* TiC (Fm-3m), P migration by the interstitial mechanism, at rest P takes a site of C and pushes that atom out, at the highest saddle for diffusion in three dimensions, P next to 2 C and 1 Ti, host Ti displaced off the lattice sites: DFT-r2SCAN shortest P-C interatomic distance 1.68 Å, shortest P-Ti interatomic distance 2.03 Å, distance from P to the nearest ideal Ti lattice site (vacant) 1.24 Å, site-to-site distance d for the P jump 2.16 Å